{"compound": "ZnTiNb2O8", "space_group": "C2/c", "method": "HSE06", "cell volume per atom [Å³ per atom]": 11.0}